First-principles data

According to r2SCAN+rVV10, TaTe2Se2 (Pma2) (remark: doubtful: it includes the strain energy of another functional's geometry) has an energy of mixing from TaTe4 and TaSe4 in the P4/mcc structure of -6.678 meV/atom.